{"compound": "Ti2Cd(110) surface", "space_group": "I4/mmm", "system": "10.1 Å film", "method": "LDA", "remark": "doubtful: it includes the strain energy of another functional's geometry", "γ_surf [J/m2]": 1.98}
{"compound": "RuCoSi2", "space_group": "P21", "method": "PBEsol", "magnetic moment per atom [μB per atom]": 0.18}